Formula; Symmetry; Case; Theory; Remark; Formation energy E_f [eV]
rhombohedral SnTi₄Te₈; R-3m, no. 166; neutral vacancy on the titanium sublattice (site 2 of 2), 26-atom cell, chemical potentials of the pure elements; DFT-LDA; doubtful: it includes the strain energy of another functional's geometry; 3.1
triclinic Sn₃Ge₃Se₅Te; P1, no. 1; neutral tellurium-on-tin antisite defect (next to 5 Se and 1 Te), 36-atom cell, chemical potentials of the pure elements; MS0; doubtful: it includes the strain energy of another functional's geometry; 1.4
trigonal GaIn₂Sb₃; P3m1, no. 156; neutral indium-on-antimony antisite defect (site 4 of 6), 36-atom cell, chemical potentials of the pure elements; GGA-PBEsol; doubtful; 1.2
rhombohedral GaRu₄Zr₃; R-3m, no. 166; neutral vacancy on the zirconium sublattice (14-fold site), 32-atom cell, chemical potentials of the pure elements; r²SCAN; -; 5.0
tetragonal In₃Hf₁₂Mg; P4/mmm, no. 123; neutral indium-on-hafnium antisite defect (site 4 of 5), 32-atom cell, chemical potentials of the pure elements; r²SCAN; -; -0.2
trigonal ordered GaTe₀.₁₂₅Se₀.₇₅S₀.₁₂₅; P3m1, no. 156; neutral vacancy on the selenium sublattice (site 3 of 6), 48-atom cell, chemical potentials of the pure elements; rVV10; -; 2.7
monoclinic Al₅As₃Se₃; Pm, no. 6; neutral interstitial arsenic, 33-atom cell, chemical potentials of the pure elements; HSE; doubtful: it includes the strain energy of another functional's geometry; 2.3
rhombohedral Hf₄C₃S; R-3m, no. 166; neutral vacancy on the hafnium sublattice (3-fold site), 32-atom cell, chemical potentials of the pure elements; HSE; doubtful: it includes the strain energy of another functional's geometry; 3.0